First-principles data

Formula, Symmetry, Functional, "E_g,dir − E_g (HSE06+SOC) [eV]", Spin–orbit lowering of the HSE06 gap E_g [eV]
PbAl2S4, Cccm, HSE06 with spin-orbit coupling, 0.00, 0.60
NaAuO2, C2/m, HSE06 with spin-orbit coupling, 0.41, -0.06
Ba3SiTeS4, Pnma, HSE06 with spin-orbit coupling, 0.00, 0.15
CsBiTe2, R-3m, HSE06 with spin-orbit coupling, 0.14, 0.81
LiSr2AuP2, P-6m2, HSE06 with spin-orbit coupling, 0.00, 0.01
BaTiS3, P63/mmc, HSE06 with spin-orbit coupling, 0.00, 0.00
RaAg2SnTe4, I222, HSE06 with spin-orbit coupling, 0.00, -0.10
SrCaS2, P4/mmm, HSE06 with spin-orbit coupling, 0.00, 0.04
monoclinic NaSbS2, -, HSE06 with spin-orbit coupling, 0.00, 0.03
LuAgF4, I4/mcm, HSE06 with spin-orbit coupling, 0.27, 0.05
Na2LaBiS4, C2, HSE06 with spin-orbit coupling, 0.04, 0.73
RbAuCl4, C2/c, HSE06 with spin-orbit coupling, 0.00, 0.02
Cu2SiSe3, Cc, HSE06 with spin-orbit coupling, 0.00, 0.04
Na2LuBiS4, I-4m2, HSE06 with spin-orbit coupling, 0.02, 1.08